Calculated properties

Ti3Ir2NiIn2Al (Amm2) by DFT (r2SCAN) => formation energy -0.67 eV/atom
CuIn2Sn2 (C2/c) by hybrid DFT (HSE06) (remark: doubtful: it includes the strain energy of another functional's geometry) => formation energy 0.03 eV/atom
Cu3Pd3In2SnSb (Pm) by OFR2 (remark: doubtful: it includes the strain energy of another functional's geometry) => formation energy -0.21 eV/atom
SrPd2Al (P63/mmc) by DFT (PBEsol) => formation energy -0.72 eV/atom
Y4Ni3Ga (Pmm2) by PET-OMat-S (machine-learned potential) => formation energy -0.48 eV/atom
MoMn2Ga (Fm-3m) by DFT (r2SCAN) (remark: doubtful) => formation energy -0.09 eV/atom
Ba3Mg3CuAu2 (P-62m) by mBEEF (remark: doubtful: it includes the strain energy of another functional's geometry) => formation energy -0.42 eV/atom
Zr4RhGe (I422) by DFT (r2SCAN) => formation energy -0.67 eV/atom
MgCu5 (R32) by DFT (r2SCAN) => formation energy 0.00 eV/atom
Mn5Al8 (R3m) by PET-OMat-S (machine-learned potential) => formation energy -0.21 eV/atom [experiment: formation enthalpy = -40.8 kcal/mol (298 K)]
nickel digermanide (Fm-3m) by DFT (LDA) (remark: doubtful: it includes the strain energy of another functional's geometry) => formation energy -0.24 eV/atom
ordered Cd0.6Hg0.4S0.2Te0.8 (R3m) by DFT (LDA) (remark: doubtful: it includes the strain energy of another functional's geometry) => formation energy -0.29 eV/atom